[PBEsol] V2Ga intermetallic [Cmcm] (remark: doubtful: the cells may differ in a second way, such as a distortion that only some of them made, so their differences needn't come from the stated change): power reflection coefficient at 589 nm = 58.96 %, index of refraction at 589 nm = 3.971, index of refraction at 193 nm = 1.665, extinction coefficient k at 193 nm = 2.602
[PBEsol] iron thallium oxide (FeTlO3) [R-3], +1.5% shear, axes [1-100] and [11-20]: power reflection coefficient at 589 nm = 35.30 %, index of refraction at 589 nm = 2.575, extinction coefficient k at 589 nm = 1.772, index of refraction at 193 nm = 1.487, extinction coefficient k at 193 nm = 1.540